Calculated properties

Within HSE06-D3(BJ)//r²SCAN+rVV10 with a CCSD(T) cluster correction, the etch step (*O)3Si(OH) + H2O(g) → (*O)2Si(OH)2 + *OH (H2O breaking the Si-O back bond, with a neighbouring group of the surface as the proton's relay) on low-cristobalite SiO₂(101) carrying 4.9 single silanol (≡Si–OH) sites per nm² (simulation box with 1.63 nm² in-plane area) (remark: not checked against measurements) is found to have a pre-reaction adsorption energy (negative = favorable) of -0.68 eV and an E_rxn (product minus isolated reactants) of 0.64 eV.
The reaction SiH2(g) + H* → SiH3* (insertion in a surface bond) at a surface Si atom on hydrogen-passivated silicon (110) surface (slab model with a 1.25 nm² lateral cell) was studied in ωB97M-V//r²SCAN+rVV10 (remark: not checked against measurements; a structure isn't fully relaxed), where its adsorption energy prior to reaction, negative for binding equals -0.84 eV and its energy change on going from the separated reactants to the product equals -2.60 eV.